Computed values

In$_{2}$Ba$_{3}$Sb$_{4}$ (#12) | r2SCAN+rVV10 | sunlight absorbed by an opaque piece 59 % | daylight through a 10 nm film 27 % | width of hyperbolic range 0.00 eV | mean interband ε2 from 800 to 2500 nm 4.2
SnCoMgO$_{4}$ (#74) | r2SCAN+U | energy above hull 6 meV/atom | density 5.40 g/cm³ | formation energy with spin-orbit coupling -2.062 eV/atom
BaMg2Zn (R3m) | r2SCAN | reflectance (450 nm) 58 % | reflectance (550 nm) 51 % | reflectance (633 nm) 49 % | reflectance (650 nm) 51 %
Pd$_{4}$Zr$_{2}$HfSb$_{4}$ (#6) | r2SCAN | plasma frequency 1.18 eV | rms Fermi velocity 2.49 ×10⁵ m/s | resistivity times mean free path 98.7 ×10⁻¹⁶ Ω m² | lowest plasma frequency 0.70 eV | highest plasma frequency 1.58 eV | resistivity times mean free path along best axis 64.9 ×10⁻¹⁶ Ω m²
Ca2Sc2Ge2O (I4/mmm) | r2SCAN | field gradient Vzz (O) 0.51 ×10²¹ V/m² | field gradient's asymmetry (O) 0.00 | quadrupole coupling size (O) 0.319 MHz | highest NQR line (O) 0.096 MHz
Sc6BiAs2S3 (C2/m) | r2SCAN | theoretical band gap with spin-orbit coupling 0.00 eV
HgBiO$_{2}$Br (#11) | r2SCAN+rVV10 | field gradient Vzz (Bi) -41.3 ×10²¹ V/m² | field gradient's asymmetry (Bi) 0.46 | quadrupole coupling size (Bi) 422 MHz | highest NQR line (Bi) 69.1 MHz | field gradient Vzz (Br) 26.1 ×10²¹ V/m² | field gradient's asymmetry (Br) 0.12
Sn$_{2}$Rh$_{3}$Ac (#191) | r2SCAN | interband ε2 (3 eV) 9.4 | interband ε2 (5 eV) 8.1
Ru$_{2}$LaPN (#63) | r2SCAN | resistivity times mean free path along worst axis 20.2 ×10⁻¹⁶ Ω m²
Ga$_{7}$Cu$_{5}$Ba (#44) | r2SCAN | permittivity at 633 nm (ε1) -15 | permittivity at 633 nm (ε2) 32
RuNiYGe$_{2}$ (#119) | r2SCAN | states at the Fermi level 0.45 per eV per atom
Ti$_{3}$Te (#11) | r2SCAN | elastic constant (C44) 82.0 GPa | elastic constant (C55) 50.7 GPa | elastic constant (C66) 76.4 GPa | elastic constant (C15) 11.2 GPa | elastic constant (C25) -3.7 GPa | elastic constant (C35) -20.8 GPa